The (10-11) surface of Na9ScMo6O24 (R-3) was studied in r²SCAN, where its surface energy equals 0.45 J/m2.

Within r²SCAN, the (01-15) surface of Li2TaNbO6 (R3) is found to have a surface energy of 1.25 J/m2.

tetragonal BaMg$_4$Si$_3$ (112) (P4/mmm) was studied in r²SCAN, where its surface energy equals 0.88 J/m2.

The (11-1) surface of Rb4P2Se9 (C2/c) was studied in r2SCAN+rVV10, where its surface energy equals 0.27 J/m2.

The (10-1) surface of Sc6N5 (C2/m) was studied in r²SCAN, where its surface energy equals 1.37 J/m2.

Within r2SCAN+rVV10, tetragonal Hf$_2$Hg (103) (I4/mmm) is found to have a surface energy of 1.91 J/m2.

Within r2SCAN+rVV10, the (11-22) surface of LaHg2 (P6/mmm) is found to have a surface energy of 0.98 J/m2.

hexagonal AuGeSc (20$\bar{2}$3) (P6$_3$mc) was studied in r²SCAN, where its surface energy equals 1.35 J/m2.